First-principles data

Task: estimate the DFT-r2SCAN result for Pd5Al6 in C2/m.
Answer: lattice constant a 7.436 Å, lattice constant b 12.65 Å and lattice constant c 4.260 Å

Q: What does DFT-PBEsol give for Pd substituting for Mn (Pd_Mn) in Mn2AlB2 MAB phase (1-in-10 replacement)?
A: The lattice constant a is 2.905 Å, the lattice constant b is 11.11 Å, the lattice constant c is 2.817 Å, the mean distance from the doped site to its 6 nearest neighbours is 2.321 Å and the change in volume per atom is 2.949 %.

Task: estimate the DFT-r2SCAN result for Mn substituting for Cu in Cu2FeSnS4 in I-42m (1 in 8) (remark: not the ground state).
Answer: lattice constant a 5.470 Å, lattice constant c 10.72 Å, mean distance from the doped site to its 4 nearest neighbours 2.408 Å and change in volume per atom 1.795 %

Task: estimate the DFT-r2SCAN result for Nb2C in Pnnm.
Answer: lattice constant a 4.935 Å, lattice constant b 5.529 Å, lattice constant c 3.078 Å, density 7.823 g/cm³, mean distance to the nearest neighbour 2.170 Å and mean distance from C to its 6 nearest neighbours 2.200 Å
In the lab, Nb2C (phase not stated) shows a density of 7.8 g/cm³.

Q: What does DFT-r2SCAN give for Pt2Cu3 in C2/m?
A: The lattice constant a is 8.264 Å, the lattice constant b is 3.791 Å and the lattice constant c is 5.858 Å.

Q: What does DFT-r2SCAN give for BaCaPt2Ga2 in P-3m1?
A: The lattice constant a is 4.395 Å, the lattice constant c is 8.425 Å, the density is 8.332 g/cm³, the mean distance to the nearest neighbour is 2.793 Å and the shortest distance between two atoms is 2.537 Å.

Q: What does DFT-r2SCAN give for La2Pt4Ga3Al in P-4m2?
A: The lattice constant a is 4.306 Å and the lattice constant c is 10.51 Å.

Q: What does DFT-PBEsol give for Ru2CuAl3 in P4/mmm?
A: The lattice constant a is 3.031 Å and the lattice constant c is 8.567 Å.

Task: estimate the DFT-r2SCAN result for BN in F-43m.
Answer: lattice constant a 3.613 Å
As measured, it has a = 3.615 Å (cubic (fcc)).

Q: What does DFT-PBEsol give for PdNi3 in R-3m?
A: The lattice constant a is 2.565 Å, the lattice constant c is 24.50 Å, the density is 10.09 g/cm³, the mean distance to the nearest neighbour is 2.462 Å and the shortest distance between two atoms is 2.428 Å.

Task: estimate the DFT-r2SCAN result for Zr10Ga6C in P-31m.
Answer: lattice constant a 8.115 Å and lattice constant c 5.735 Å

Task: estimate the r2SCAN+rVV10 result for Se substituting for Hg (Se_Hg) in HgO in P3221 (1-in-12 replacement).
Answer: lattice constant a 3.624 Å, lattice constant c 8.971 Å, mean distance from the doped site to its 2 nearest neighbours 1.779 Å and change in volume per atom 4.564 %

Q: What does DFT-r2SCAN give for AuCuSn2 in R-3?
A: The lattice constant a is 7.375 Å, the lattice constant c is 15.91 Å, the density is 9.932 g/cm³, the mean distance to the nearest neighbour is 2.637 Å and the shortest distance between two atoms is 2.579 Å.

Task: estimate the DFT-r2SCAN result for W substituting for Ti (W_Ti) (12-fold site) in Ti6Ga2C in P4/mmm (1-in-24 replacement).
Answer: lattice constant a 4.125 Å, lattice constant c 7.952 Å, mean distance from the doped site to its 12 nearest neighbours 2.827 Å and change in volume per atom -0.418 %

Q: What does DFT-r2SCAN give for Na substituting for Zr (Na_Zr) in Mg2ScZrAu2Ag2 in P-4m2 (1-in-4 replacement)?
A: The lattice constant a is 4.726 Å, the lattice constant c is 6.703 Å, the mean distance from the doped site to its 8 nearest neighbours is 2.980 Å and the change in volume per atom is 0.315 %.

Task: estimate the DFT-r2SCAN result for Co substituting for Ni (Co_Ni) in Y2NiAl4Si2 in C2/m (1-in-4 replacement).
Answer: lattice constant a 5.790 Å, lattice constant b 5.791 Å, lattice constant c 10.04 Å, mean distance from the doped site to its 8 nearest neighbours 2.400 Å and change in volume per atom -0.068 %